Task: estimate the r²SCAN result for one Br atom captured by the Ni monovacancy in NiSi (Pnma, No. 62) (Br coordinated by 5 Ni and 3 Si, one Si displaced from its lattice site onto the Ni sublattice) (remark: not checked against measurements; the small cell strains the interstitial, raising its energy).
Answer: ZPE-uncorrected E_bind(Br_i–vacancy) with attraction taken as positive 2.03 eV and ZPE-corrected binding energy of interstitial bromine to the vacancy (positive for attraction) 2.02 eV